Calculated properties

tetragonal Al1 Ga1 Pd2 (P4/mmm) by PBEsol (remark: doubtful) -> ΔE_mix vs. Pm-3m PdAl and Pm-3m PdGa 6.109 meV atom⁻¹
cubic Al1 Ga3 Pd4 (Im-3m) by r2SCAN (remark: doubtful) -> ΔE_mix vs. Pm-3m PdAl and Pm-3m PdGa 7.763 meV atom⁻¹